First-principles data

We ran MVS on SnCl2F in I4/mmm (remark: doubtful) and found that its hole effective mass (harmonic mean over directions) is 0.591 m₀.

When SbOBr (antimony oxybromide) in P4/nmm is calculated with LDA (VWN), the hole effective mass (harmonic mean over directions) is 0.790 m₀.

We ran DFT-PBEsol on LuBiH2O2S2 in Pm (remark: doubtful) and found that its hole effective mass (harmonic mean over directions) is 0.315 m₀.

When Sr2IrH5 in I4mm is calculated with mTASK, the hole effective mass (harmonic mean over directions) is 1.195 m₀.

We ran PBEsol+D3 on Al5Sb3Te3 in Pmm2 and found that its hole effective mass (harmonic mean over directions) is 0.648 m₀.

When PbLiSeF in P4/nmm is calculated with DFT-r2SCAN, the hole effective mass (harmonic mean over directions) is 0.771 m₀.

We ran DFT-r2SCAN on H8Mn3P2O12 in P21/c (remark: not the ground state; doubtful) and found that its hole effective mass (harmonic mean over directions) is 5.883 m₀.

We ran MS1 on InScGe2O7 in C2 and found that its hole effective mass (harmonic mean over directions) is 1.594 m₀.